First-principles data

| crystal | space group | system | theory | remark | result |
|---|---|---|---|---|---|
| 4-cation-layer rutile (P42/mnm) GeO2(110) slab in vacuum | - | in-plane lattice relaxed, with areas as cut, bare | one-shot HSE06 on r2SCAN+rVV10 orbitals and geometries | not checked against measurements; the k-mesh can miss a band edge | electron affinity measured from the bulk E_C to the mean of the two surface vacuum levels 5.80 eV |
| pristine (110) facet of Mo | - | ordered monolayer of the alkyne C8H6 (R-C≡CH → RCC* + ½ H2, R = phenyl), 4.09 molecules per nm², 2 per cell | rev-vdW-DF2 | this kind of calculation missed its lab check; such tilts were far too large | average chain tilt angle with respect to the surface normal 21 ° |
| the reaction TiNCl3* → TiNCl2* + Cl* on N/Ti-terminated TiN(100) | - | - | harmonic transition-state theory on r2SCAN+rVV10//rev-vdW-DF2 | the same calculation in rev-vdW-DF2 missed its lab check on barriers | log10(k_1/s⁻¹), forward step, T = 200 °C 5.3; log10(k_1/s⁻¹), forward step, T = 300 °C 6.6; log10(k_1/s⁻¹), forward step, T = 400 °C 7.5; log10 of the reverse rate constant in s⁻¹ at 300 °C, per site at unit coverages 8.6 |
| β-Si3N4(0001) with 6.0 NH2 and 6.0 NH per nm² | - | etch step (*N)2(*NH)SiCl + H2O(g) → (*N)2SiCl(OH)···*NH2 (H2O adding across the Si-N back bond (to *NH)), 1.50 nm² cell | HSE06-D3(BJ)//r2SCAN+rVV10 with a ωB97M-V cluster correction | not checked against measurements | adsorption energy of the pre-reaction complex (negative if exothermic) -0.39 eV |
| LaNi2B2C | I4/mmm | r2SCAN structure | DFT (PBEsol) | - | a-axis ρ₀λ figure of merit in the constant-mean-free-path approximation 10.1 ×10⁻¹⁶ Ω m²; c-axis ρ₀λ figure of merit in the constant-mean-free-path approximation 19.1 ×10⁻¹⁶ Ω m²; constant-mean-free-path ρλ (harmonic mean over the three principal axes) 12.0 ×10⁻¹⁶ Ω m² |
| In-Ga-Zn oxide (amorphous, 3:1:1 metal atomic ratio) | - | Ga atom (bonded to 5 O at 1.88 to 1.99 Å), defect-free, quenched sample 2 | LAK on r2SCAN geometries | such values missed their lab check; a learned potential made the glass | nuclear quadrupole coupling constant C_Q of ⁷¹Ga 17.5 MHz |
| one Pd atom on free-standing monolayer h-BN with a single B vacancy whose 3 rim atoms are replaced by O | - | where it lands, in a periodic sheet of 71 atoms | r2SCAN+rVV10 | - | energy of the highest occupied state referenced to the atom-side vacuum level -4.68 eV; LUMO level, with the atom-side vacuum level as zero -2.42 eV |
| m-ZrO2(-111) hydroxylated with 4.5 bridging OH nm⁻² | - | inhibitor layer of pyridine (bound by pyridine → pyridine*), 1.33 nm² cell, 0.8 molecules per nm² | r2SCAN+rVV10 | this layer may not form | average N-Zr bond length to the surface 2.51 Å; average total Bader charge of the largest chemisorbed fragment of a molecule 0.03 e; change in the surface-normal dipole moment per cell compared with the uninhibited surface, positive if its positive end is on the vacuum side 0.55 e Å |